First-principles data

compound; system; method; remark; result
one oxygen atom incorporated on the cobalt sublattice of CoSi at 0.1 Å below the Co/Si-terminated (100) face; O relaxes off the site; r2SCAN+rVV10 on rescaled rev-vdW-DF2 geometries; "the same calculation in rev-vdW-DF2 missed its lab check on pure metals; the slab may have a lower magnetic state; the clean slab may be magnetic"; ΔE_subst with H2O(g) → O + H2(g) as the O source and ferromagnetic Co(s) as the Co sink -0.33 eV
Si–N bond cleavage by aqueous HF2⁻ in the silicon nitride cluster model Si(OH)3-NHSiF3; 3 further explicit waters, etchant at 1 mol/L, associative path; B3LYP-D4/C-PCM; "this method missed its lab check; a lower path may exist; ωB97M-V's Si-N barriers are far below those from measured etch rates"; free-energy increase ΔG at 25 °C between the two states identified by ωB97M-V as setting the barrier 69.3 kJ/mol
clean (010)-oriented NiSi surface (Pnma convention, b shorter than a and c); N atom (bonded to 2 C and Si) of intact adsorbed SiH2(NMe2)2, coverage 0.89 per nm²; RPBE ΔSCF on r2SCAN+rVV10 geometries; "not checked against measurements; the thin slab distorts; the surface is metastable, as it has a lower form; the hole is probably overscreened in this small cell"; core-level N 1s binding-energy shift (relative to N bonded to 2 C and Si in gaseous SiH2(NMe2)2, after adding the adsorbate-free surface's work function) -0.24 eV
Ge(110) surface covered with adsorbed hydrogen; "reaction SnCl4(g) + H* → SnCl3* + HCl(g) (exchange with a surface group; the two bonds swap partners) at a surface Ge atom, 1.36 nm² cell"; r2SCAN+rVV10; -; "change in activation energy on including ZPE, with the adsorbed state as the initial state -0.11 eV; zero-point correction to ETS, with the separated reactants as the zero of energy -0.10 eV; ΔZPE_ads before reaction 0.01 eV; change in zero-point energy from the separated reactants to the separated products -0.03 eV"
the gas-phase dissociation SnMe → Sn + CH3; -; ωB97M-V//ωB97X-D3(BJ); "not checked against measurements; an atom's spin-orbit lowering may be too small"; D_0 2.26 eV
tetragonal polymorph of ZrO2 (P42/nmc) with 3.12% of its cation sites taken by Zn and 3.12% by Mo; stress-free, one quasi-random Zr30ZnMoO64 cell; r2SCAN meta-GGA; the same calculation in r2SCAN+rVV10 missed its lab check; "εr^S (static, mean) 51.9; minimum principal value of the static relative permittivity tensor at fixed strain 19.2; intermediate principal component of the static permittivity tensor (clamped) 62.7; highest principal static k value at fixed strain 73.6"
amorphous In-Ga oxide (In:Ga = 1:2); "Ga atom (bonded to 4 O; 2.94 Å from the defect) at interstitial H (charge -1; as a hydroxyl; nearest metals Ga at 2.4 Å, In at 2.5 Å, In at 2.8 Å, Ga at 2.9 Å and Ga at 3.0 Å)"; r2SCAN meta-GGA; "not checked against measurements; a learned potential made the glass; it may ionize in a larger cell; metals trap two of the electrons, and in HSE06 such forms are almost never as stable as charge +1; without the cell's charged background, about 0.2 eV higher per unit of positive charge; with the core hole its sign may differ"; "Ga 1s binding energy shift without final-state effects, relative to the Ga average in the defect-free film -0.05 eV; initial-state chemical shift of the Ga 1s XPS binding energy from the same atom's defect-free value -0.09 eV"
regular Si atom (as a self-trapping site) near the interface of monoclinic HfO2(001) on amorphous SiO2; 0.6 Å into the amorphous SiO2 from interface 1, at a site bonded to 4 O; r2SCAN meta-GGA; "one site in one model; includes a wider rearrangement of the stack; the same calculation in HSE06 missed its lab check"; height of the 0/-2 charge-state transition level above the valence band maximum of monoclinic HfO2 4.39 eV